Calculated properties

At the HSE06 ΔSCF on r2SCAN geometries level, the calcium–fluorine complex (Ca$_{\mathrm{Hf}}$–F$_{\mathrm{i}}$) in monoclinic HfO$_2$ (charge -3, atom: F with 2 Hf at 2.20 to 2.21 Å, 7 O at 2.35 to 2.73 Å and 1 Ca at 2.47 Å, part of the defect) (remark: such values missed their lab check, which had only other elements) shows a F 1s binding energy minus that of fluorine substituting for oxygen in charge state +1 of -2.64 eV.

At the RPBE ΔSCF on r2SCAN+rVV10 geometries level, an F atom (bonded to C, and to Ti of the surface) of intact adsorbed CF3 on bare TiN(100) (coverage 0.86 per nm²) (remark: not checked against measurements) shows a ΔBE(F 1s) vs. F bonded to H in HF(g) (adsorbate-free surface work function Φ added) of -5.50 eV.

At the HSE06 ΔSCF on r2SCAN+rVV10 geometries level, an F atom (in CH3F4W; bonded to W; accepting an H bond from O; one of 4 alike) of the adsorbed product of the step O-WF5* + AlMe3 → O-WMeF4* + AlMe2F (earlier: WF6 binds at O-H and loses F as HF) on α-cristobalite SiO$_2$ (101) with silanol number α$_{OH}$ = 4.9 nm⁻² (single silanols) (coverage = 0.61/nm2) (remark: not checked against measurements; the product may have lower forms) shows a F 1s core-level shift (CLS) from the line of F bound to W in gas-phase WF$_6$ of -2.18 eV.

At the PBEsol ΔSCF on r2SCAN+rVV10 geometries level, an F atom (bonded to C; one of 6 alike) of intact adsorbed octafluorocyclobutane on clean ($\bar{1}$11) face of ZrO$_2$ in the monoclinic phase (coverage = 0.75/nm2) (remark: not checked against measurements) shows a F 1s core-level shift (CLS) from the line of F bound to C in gas-phase C$_4$F$_8$ of -0.40 eV.